Crystal  Symmetry  Case  Method  Remark  Result
(001) RhIr₂ surface  I4₁/amd, #141  22.9 Å thick film  hybrid DFT (HSE06)  -  work function Φ 5.4 eV
(001) AuCs₃Ge₄ surface  Pmmn, #59  12.2 Å thick film  DFT (PBEsol)  -  γ_surf 0.4 J m-2
As₂SSe₂  C2/m, #12  I atom occupying a Se lattice site (I_Se) (3-fold site), site fraction 1/12  DFT-LDA  doubtful: it includes the strain energy of another functional's geometry  substitutional energy 0.4 eV
Co₆PdFe₂  C2/m, #12  -  hybrid DFT (HSE06)  -  calculated energy band gap 0.0 eV
Ga₃Rh₂La₃  P6̄2m, #189  -  PBEsol+DMFT  -  largest lasting magnetic moment of any d shell in the paramagnetic regime 0.037 μB; largest equal-time local magnetic moment of any d shell 1.182 μB; m*/m_band 1.026
YInAl6N8  Pm  -  DFT (r2SCAN)  -  lattice parameter a 5.548 Å; unit-cell parameter b 3.224 Å; unit cell dimension c 10.61 Å
SnCdP₂ chalcopyrite  -  Ca atom occupying a Cd lattice site (Ca_Cd), site fraction 1/8  DFT (PBEsol)  -  substitutional energy -1.1 eV
CuGeF₆  P1̄, #2  -  PBEsol+DMFT  -  largest lasting magnetic moment of any d shell in the paramagnetic regime 0.970 μB; largest equal-time local magnetic moment of any d shell 0.987 μB